DFT results

[HSE06 hybrid DFT] zinc blende GaAs (F4̄3m), nitrogen-selenium pair (N(As)–Se(As)), charge 0, spin 1/2, about Cs symmetry, nucleus: Ga with 1 N at 2.04 Å, 2 As at 2.50 Å and 1 Se at 2.70 Å, with the most spin (remark: this charge is never the stable one; the cell is far too small for this state): net spin on the atom (in its Voronoi cell) = 0.099 electrons, net s spin on the atom (in its PAW sphere) = 0.075 electrons, net p spin on the atom (in its PAW sphere) = 0.004 electrons, net d spin on the atom (in its PAW sphere) = 0.006 electrons
[r²SCAN on HSE06 geometries] tetragonal HfSiO₄ (I4₁/amd), phosphorus-silicon pair (P(Si)–Si(Hf)), charge 0, spin 1/2, about C1 symmetry, nucleus: P with 4 O at 1.50 to 1.57 Å, part of the defect, 3.39 Å from the atom with the most spin: net spin on the atom (in its Voronoi cell) = 0.002 electrons
[r²SCAN on HSE06 geometries] HfZrO₄ (Pc), lanthanum-hydrogen pair (La(Hf)–Hᵢ), polar orthorhombic phase, Hf and Zr in alternate (001) planes, charge +1, spin 1/2, about C1 symmetry, nucleus: Hf with 7 O at 2.03 to 2.25 Å, 2.09 Å from the atom with the most spin (remark: a lower, rearranged state exists): net spin on the atom (in its Voronoi cell) = -0.011 electrons
[DD-PBE0 on HSE06 geometries] 4H-SiC (P6₃mc), oxygen-titanium pair (O(C)–Ti(Si)), 4H polytype, charge -1, spin 1/2, on the hexagonal site of C and the quasi-cubic site of Si, about Cs symmetry, nucleus: Ti with 1 O at 2.04 Å, 3 C at 2.07 to 2.30 Å and 1 Si at 2.61 Å, part of the defect and with the most spin: net spin on the atom (in its Voronoi cell) = 0.794 electrons